formula  space group  method  result
CaSn3  Pm-3m  r²SCAN  elastic stiffness constant C11 81.8 GPa; elastic stiffness constant C12 33.6 GPa; elastic stiffness constant C44 29.7 GPa
SrLaMo2O8 (strontium lanthanum molybdenum oxide)  I-4  r2SCAN+U  elastic stiffness constant C11 162 GPa; elastic stiffness constant C12 96.5 GPa; elastic stiffness constant C13 56.3 GPa; elastic stiffness constant C33 125 GPa; elastic stiffness constant C44 35.1 GPa; elastic stiffness constant C66 50.5 GPa